First-principles data

formula  symmetry  system  functional  remark  result
Pt₈LaCa₃  Cm, #8  -  HISS  -  electronic DOS in a window of about ±0.4 eV centered on the Fermi energy 0.490 states/eV per atom
GaZrSe  P4/nmm, #129  (100) surface plane, film 7.3 angstroms in thickness  HSE  -  computed energy band gap 0.00 eV
Ti4VFe5  P4/mmm  (101) surface, 11.4 Å film  r²SCAN  doubtful  electronic DOS in a window of about ±0.2 eV centered on the Fermi energy 0.639 states/eV per atom; spin polarisation near the Fermi level -9.67 %; maximum local spin moment 3.023 μB
Sc6RuCo  I4/mmm  (100) surface, 4.4 Å film  r²SCAN  -  computed energy band gap 0.00 eV
HgSn₂Pb₃Te₆  Pm, #6  As_Te (next to 5 Pb and 1 Sn), 1-in-12 replacement  r²SCAN  doubtful: the cells may differ in a second way, such as a distortion that only some of them made, so their differences needn't come from the stated change  electronic DOS in a window of about ±0.4 eV centered on the Fermi energy 0.288 states/eV per atom
Hg₂Pd₂La  Fmmm, #69  -  r²SCAN  -  average volume per atom 22.4 Å^3/atom
CdPb₂O₂Cl₂  C2/m, #12  -  rVV10  -  average volume per atom 22.1 Å^3/atom
VBr₂I  Cmcm, #63  v_Br⁰, 32-atom cell, μ_i = μ_i(pure element)  HSE06+D3(BJ)  doubtful: it includes the strain energy of another functional's geometry  defect formation energy 2.12 eV
Ge₃Si₄  I4̄m2, #119  V_Ge⁰ (site 4 of 4), supercell of 28 atoms, under germanium-rich conditions  SCAN  doubtful: it includes the strain energy of another functional's geometry  defect formation energy 3.64 eV
Heusler AlPd₂Ti  Fm3̄m, #225  (110) surface plane, film 19.7 angstroms in thickness  SOGGA  doubtful: it includes the strain energy of another functional's geometry  surface energy 1.78 J/m^2
Cu2GeS3  Imm2  O substituting for S (next to 2 Cu and 2 Ge), 1 in 15  HSE  doubtful: it includes the strain energy of another functional's geometry  energy of substitution -0.77 eV
ilmenite-type ZnSnO3  R-3  Re substituting for Zn, 1 in 8  GGA-PBEsol  -  net magnetic moment of the simulation cell (spin only) 3 μB
Pt₆MnMg₅  Immm, #71  (001) surface plane, film 18.7 angstroms in thickness  HSE  -  magnetization M 0.41 μ_B/atom
Pd₃Sr₂Ge  R3̄m, #166  V_Ge⁰, 24 atoms/cell  r²SCAN  -  mean radial displacement of the defect's first coordination shell (positive outward) 0.068 Å; greatest distance moved by any host atom 0.122 Å
AlGaCu₂S₄  Fmm2, #42  -  r²SCAN  -  E_onset (α = 10 μm⁻¹) 2.929 eV; reflectance R at λ = 589 nm 23.37 %; refractive index n (λ = 589 nm) 2.866; imaginary refractive index (589 nm) 0.125; refractive index n (λ = 193 nm) 2.430; imaginary refractive index (193 nm) 1.620
AlCuLaSi₂  I4̄m2, #119  -  GGA-PBEsol  -  electronic DOS in a window of about ±0.4 eV centered on the Fermi energy 0.407 states/eV per atom
vacancy-ordered double perovskite rubidium hexachlorozirconate  -  Hᵢ⁰, 36 atoms/cell  GGA-PBEsol  -  net magnetic moment of the simulation cell (spin only) 1 μB; maximum local spin moment 0.171 μB
PbSe  P63/mmc  (10-10) surface, 7.3 Å film  r²SCAN+rVV10  -  valence band maximum below the vacuum level 5.00 eV
Ba3ScZr2O9  P-3m1  K substituting for Ba (site 2 of 2), 1 in 6  r²SCAN  -  energy of substitution 4.85 eV
lead palladium oxide  Imma, #74  V_Pb⁰, 32-atom cell, μ_i = μ_i(pure element)  r²SCAN+rVV10  -  defect formation energy 3.71 eV
Cu₆AgIr  P4/mmm, #123  V_Ag⁰, 32-atom cell, μ_i = μ_i(pure element)  HSE  doubtful: it includes the strain energy of another functional's geometry  defect formation energy 1.25 eV
CdBaS₂O₈  P1̄, #2  -  HSE  -  computed energy band gap 6.56 eV
HfSc₃Mg₂  P4/mmm, #123  V_Mg⁰, 24 atoms/cell  GGA-PBEsol  -  electronic DOS in a window of about ±0.4 eV centered on the Fermi energy 1.218 states/eV per atom
Ag₅Ge₂O₆  P3̄1m, #162  Ge_Ag⁰ (10-fold site), 39 atoms/cell  GGA-PBEsol  -  electronic DOS in a window of about ±0.4 eV centered on the Fermi energy 0.183 states/eV per atom
Pd₄Ni₂Co₆Fe₃  Cm, #8  -  GGA-PBEsol  -  average volume per atom 11.9 Å^3/atom
RhNb₂  I4/mcm, #140  -  PET-MAD-S 1.6 (machine-learned potential)  -  bulk elastic modulus 193 GPa
Zn₅SSe₃Te  Cm, #8  -  HSE  -  computed largest eigenvalue gap in the neighborhood of the Fermi level 1.362 eV; computed energy separation between the highest filled and lowest empty states 1.362 eV
Mn₃NbTi₂  P4/mmm, #123  Ta_Ti, 1-in-8 replacement  PBEsol+DMFT  -  largest long-lived d-shell local moment in the paramagnetic state 0.913 μB; instantaneous d-shell moment (maximum over sites) 2.199 μB
Ru4AlGe5  Amm2  -  SCAN  -  computed energy band gap 0.00 eV
Bi₂SbAs₅Te₆  Pm, #6  -  MACE-MPA-0 (machine-learned potential)  -  average volume per atom 30.0 Å^3/atom
Al₂InScN₄  P3m1, #156  V_Al⁰ (site 1 of 4), 48 atoms/cell  r²SCAN  doubtful: the cell, or its vacuum, may be too small for this result  computed largest eigenvalue gap in the neighborhood of the Fermi level 0.993 eV; computed energy separation between the highest filled and lowest empty states 0.046 eV
β′-molybdenum(VI) oxide  -  Au_Mo (6-fold site), 1-in-8 replacement  r²SCAN+rVV10  doubtful: it includes the strain energy of another functional's geometry  energy of substitution 11.48 eV